DFT results

## HCl adsorbed on Ni/Si-terminated NiSi(010) (axes b < a < c)
RPBE//rev-vdW-DF2 results
remark: the same calculation in rev-vdW-DF2 missed its lab check
adsorption energy E_ads (negative = bound): 0.13 eV

## WOCl4_ads on tungsten (110)
RPBE//rev-vdW-DF2 results
remark: the same calculation in rev-vdW-DF2 missed its lab check; some starts fell apart, so it may be short-lived
adsorption energy E_ads (negative = bound): -2.70 eV
energy of formation from W(s), HCl(g), H2O(g) and H2(g): -3.92 eV

## NH2 on clean RuAl(110), undissociated, 1.00 molecules/nm²
rev-vdW-DF2 results
remark: the same calculation in r2SCAN+rVV10 missed its lab check
adsorption energy (negative if bound): -3.23 eV

## CH4 adsorbed on the bare (0001) facet of Ru, undissociated, 0.99 molecules/nm²
RPA@PBEsol//r2SCAN+rVV10 results
remark: this method missed its lab check
adsorption energy (negative if bound): -0.02 eV

## ZnEt2 adsorbed on chlorinated monoclinic HfO2(-111), with 2.3 terminal Cl and 6.9 bridging Cl per nm², undissociated, 0.76 molecules/nm²
rev-vdW-DF2//r2SCAN+rVV10 results
remark: not checked against measurements
adsorption energy (negative if bound): -0.47 eV

## CH3CH(CH3)CH3 adsorbed on the Al/Sc-terminated Al3Sc(111) surface
r2SCAN+rVV10//rev-vdW-DF2 results
remark: the same calculation in rev-vdW-DF2 missed its lab check
adsorption energy E_ads (negative = bound): -0.43 eV
formation energy (reference species: CH4(g), H2(g)): 1.72 eV

## HfCl4 adsorbate on a bare β-Si3N4(0001) slab, undissociated, 0.67 molecules/nm²
HSE06-D3//r2SCAN+rVV10 results
remark: not checked against measurements; partly dissociated, with a bond stretched by over 18%; the surface is metastable, as it has a lower form
adsorption energy (negative if bound): -6.36 eV

## atomic oxygen on clean a-Al2O3, coverage of 0.90 nm⁻²
r2SCAN+rVV10 results
remark: not checked against measurements; one small patch, and a learned potential made the glass
adsorption energy (negative if bound): -2.28 eV
adsorption energy referenced to half a gas-phase O2 molecule: 0.55 eV

## imidazole adsorbed on bare monoclinic WO3(001), undissociated, 0.92 molecules/nm²
RPBE-D3//r2SCAN+rVV10 results
adsorption energy (negative if bound): -1.24 eV

## CpH* on IrAl(110) (Al/Ir termination)
r2SCAN+rVV10//rev-vdW-DF2 results
remark: the same calculation in rev-vdW-DF2 missed its lab check
adsorption energy E_ads (negative = bound): -2.45 eV
formation energy (reference species: CH4(g), H2(g)): 4.31 eV

## RuO4 adsorbed on diamond(100)-(2×1), with one H on each dimer atom, coverage 0.99 per nm², intact
rev-vdW-DF2//r2SCAN+rVV10 results
remark: not checked against measurements; the gap nearly closes, so it's sensitive to the cell and method
adsorption energy (negative if bound): -0.36 eV

## N2H4 adsorbed on the (111) face of rhodium with an existing adlayer of 1.9 acac/nm², 1.57 nm² cell, acac: acetylacetonate
optB88-vdW//rev-vdW-DF2 results
remark: the same calculation in rev-vdW-DF2 missed its lab check on clean surfaces
adsorption energy E_ads (negative = bound): -2.06 eV

## atomic Cl adsorbed on bare monoclinic ZrO2(001), coverage of 0.93 nm⁻²
HSE06-D3//r2SCAN+rVV10 results
remark: not checked against measurements; the surface is metastable, as it has a lower form; a bond of the surface opens
adsorption energy (negative if bound): -2.27 eV
adsorption energy referenced to half a gas-phase Cl2 molecule: -0.96 eV

## HfCl3 adsorbed on the Hf/N-terminated HfN(100) surface
r2SCAN+rVV10//rev-vdW-DF2 results
remark: the same calculation in rev-vdW-DF2 missed its lab check
adsorption energy E_ads (negative = bound): -4.57 eV
formation energy relative to Hf(s), HCl(g) and H2(g): -7.38 eV

## SiH2(NHtBu)2 adsorbed on a free monolayer of h-BN, undissociated, 0.74 molecules/nm²
HSE06-D3//r2SCAN+rVV10 results
remark: not checked against measurements
adsorption energy (negative if bound): -0.69 eV

## CH3Cl on Si-terminated tetragonal MoSi2(112)
optB88-vdW//rev-vdW-DF2 results
remark: the same calculation in rev-vdW-DF2 missed its lab check
adsorption energy E_ads (negative = bound): -0.40 eV
E_f [CH4(g)/HCl(g)/H2(g) reference]: 0.42 eV